{"compound": "an extra Al atom in amorphous Al2SiO5", "system": "charge +1, Fermi level at mid-gap, mean over cells' lowest sites", "method": "PBEsol on r²SCAN geometries", "remark": "not checked against measurements; a learned potential made the glass", "dissolution energy relative to bulk Al [eV]": -0.46, "solution energy relative to a free Al atom [eV]": -4.27}
{"compound": "chlorinated monoclinic HfO2(-111), with 2.3 terminal Cl and 6.9 bridging Cl per nm²", "system": "bis(cyclopentadienyl)ruthenium adsorbed, 1.31 nm² cell", "method": "transition-state theory on rev-vdW-DF2//r²SCAN+rVV10", "remark": "not checked against measurements; includes the strain of a crowded layer", "Arrhenius parameter Ea of molecular desorption at 250 °C [eV]": 0.34, "log10(k_des/s⁻¹) for molecular desorption at 150 °C": 12.0, "log10(k_des/s⁻¹) for molecular desorption at 250 °C": 12.8}
{"compound": "amorphous In-Ga mixed oxide with a molar In-to-Ga ratio of 1:1", "system": "O atom (bonded to 2 In and 1 Ga; 3.16 Å from the defect) at interstitial H (charge -1; as H on metal; nearest metals In at 1.8 Å, Ga at 2.7 Å, In at 2.8 Å, Ga at 2.9 Å and Ga at 3.1 Å)", "method": "r2SCAN", "remark": "not checked against measurements; a learned potential made the glass; usually not the lowest form at this charge; without the cell's charged background, about 0.2 eV higher per unit of positive charge; with the core hole its sign may differ", "initial-state O 1s binding energy relative to the average for oxygen in the defect-free film [eV]": 0.07, "defect-induced initial-state shift in the O 1s binding energy of the same atom [eV]": 0.06}
{"compound": "clean Mo(100) surface after uptake of 7.6 F atoms/nm²", "system": "removal of one surface atom as MoF6(g), 0.79 nm^2 surface supercell", "method": "r²SCAN+rVV10", "remark": "not checked against measurements; an upper bound; r2SCAN+rVV10's magnetism here may be an artefact", "energy of removal at the most favourable site found, using surface ligands where any are needed [eV]": 9.63}
{"compound": "the reaction Al(C2H5)Cl2* → Al(C2H5)Cl* + Cl* on Al-terminated RuAl(100)", "method": "rev-vdW-DF2", "TS Al···Cl distance (bond cleavage) [angstrom]": 3.95, "abs(ν_imag) at the TS, rigid slab [cm^-1]": 15, "Q_ads^TS (Bader, net) [e]": -0.54, "change in forward activation energy on including zero-point energy [eV]": -0.01}
{"compound": "InGaZnO4 (amorphous, quench rate = 270 K/ps)", "system": "Zn atom (bonded to 4 O and 1 H; to 4 O without the defect; 2.10 Å from the defect) at interstitial H (charge -1; as H on metal; nearest metals Zn at 1.7 Å, In at 2.0 Å, Zn at 2.1 Å, Ga at 2.7 Å and Ga at 3.4 Å)", "method": "r2SCAN", "remark": "not checked against measurements; a learned potential made the glass; usually not the lowest form at this charge; without the cell's charged background, about 0.2 eV higher per unit of positive charge; with the core hole its sign may differ", "initial-state Zn 1s binding energy relative to the average for zinc in the defect-free film [eV]": -0.07, "defect-induced initial-state shift in the Zn 1s binding energy of the same atom [eV]": 0.06}
{"compound": "InGaZnO4 (R3m) with Nb on 11.1% of the Zn sites (1.4×10²¹ cm⁻³)", "system": "crystal with Ga and Zn in separate layers, periodic array of neutral dopants, at the undoped r2SCAN lattice, no spin-orbit coupling", "method": "HSE06 on r²SCAN geometries", "remark": "not checked against measurements; its carriers are neither clearly free nor bound", "Nb character at the bottom of the conduction band [%]": 0.6, "CBM spin splitting (minority − majority) [eV]": 0.028}
{"compound": "diamond cubic Si", "space_group": "Fd-3m", "system": "Ge on Si's site next to a vacancy of Si, in the lowest form on its migration path", "method": "DD-r²SCAN", "remark": "a rival form or path lies close; the same calculation in r2SCAN missed its lab check", "relaxation volume in charge state 0 [Å^3]": -18.4}
{"compound": "vitreous Si2N2O", "system": "reaction Si-O + HF → Si-F + H-O of one molecule with one Si-O bond, one site selected for low final-state energy, d(Si–O) = 1.68 Å, ∠Si–O–Si = 89°, attacked Si with 3 O and 1 N neighbors, leaving O with 2 Si", "method": "rev-vdW-DF2 on r²SCAN+rVV10 geometries", "remark": "the same calculation in r2SCAN+rVV10 missed its lab check on reaction energies; a learned potential made the glass; other bonds change too; the molecule splits at another bond first", "ΔEr with respect to the isolated gas molecule and the empty glass host (exothermic if < 0) [eV]": -1.10}
{"compound": "Cl at the Σ11 (113)[1-10] symmetric tilt grain boundary in fcc Rh", "system": "1.19 solute atoms per nm²", "method": "RPBE", "remark": "the same calculation in r2SCAN missed its lab check", "segregation energy at the most stable site, relative to the most stable site in bulk Rh (negative = bound) [eV]": -0.74}
{"compound": "gas-phase dissociative ionization e⁻ + PMe2(iPr) → PMe(iPr) + CH3⁺ + 2 e⁻", "method": "CCSD(T)//ωB97X-D3(BJ)", "remark": "not checked against measurements", "thermochemical onset at 0 K [eV]": 12.94}
{"compound": "monoclinic Mo2SbS2", "space_group": "P2_1/m", "system": "r2SCAN-optimized geometry with lattice parameters b < a < c", "method": "LAK + Boltzmann transport with a constant mean free path", "remark": "the same calculation in r2SCAN missed its lab check; so anisotropic that a polycrystal's value can lie far from the mean", "apparent carrier conc. n_Hall at 295 K (from magnitude of avg. RH) [×10²² cm⁻³]": 1.44, "ratio of Hall mobility to mean free path (in nm) at 295 K [cm² V⁻¹ s⁻¹]": 1.54}
{"compound": "*AlHF2 → *AlF2 + *H on the Al/Ir-terminated IrAl(110) facet", "method": "harmonic transition-state theory on optB88-vdW//rev-vdW-DF2", "remark": "the same calculation in rev-vdW-DF2 missed its lab check on barriers", "log10 of the reverse rate constant in s⁻¹ at 300 °C, per site at unit coverages": 11.3, "log10 of the reaction probability per gas-surface collision at 300 °C": 0.0}
{"compound": "(0001) face of ruthenium with 25% of its hcp hollows filled by oxygen in a 2×2 superstructure", "system": "C atom (bonded to 3 H and C; one of 3 alike) of intact adsorbed GaEt3, adsorption density 0.99 nm⁻²", "method": "PBEsol ΔSCF on r²SCAN+rVV10 geometries", "remark": "not checked against measurements; at best metastable, as a reacted form is lower", "C 1s BE shift referenced to C with 3 H and one C as bonded neighbours in triethylgallium vapour, after addition of the adsorbate-free substrate's work function [eV]": -1.15}
{"compound": "adsorbate-free GaAs(001) with the c(4×4)α structure", "system": "neutral Al atom on Ga's site, periodic surface cell, 1.28 nm²", "method": "HSE06-D3(BJ)//r²SCAN+rVV10", "remark": "r2SCAN+rVV10 missed its lab check", "layer-9-to-top-layer segregation energy, negative values favour segregation [eV]": 0.18, "segregation energy from the ninth atomic layer to the third atomic layer (negative if favourable) [eV]": 0.01, "segregation energy from the ninth atomic layer to the fifth atomic layer (negative if favourable) [eV]": 0.00, "segregation energy from the ninth atomic layer to the seventh atomic layer (negative if favourable) [eV]": 0.00}
{"compound": "gas-phase ligand-exchange TS for WOCl4 + SiH2I2 → WOCl3I + SiH2ClI", "system": "singlet reaction channel", "method": "ωB97X-D3(BJ)", "length of the forming Si–Cl bond [angstrom]": 2.29, "Si–Cl Mayer bond order (forming bond)": 0.73}